Calculated properties

[MS0] Ba₂ZrHfO₆ (space group P4/mmm, No. 123): formation energy = -3.57 eV/atom
[r²SCAN+rVV10] ScTlSnBr₆ (space group P312, No. 149): formation energy = -1.54 eV/atom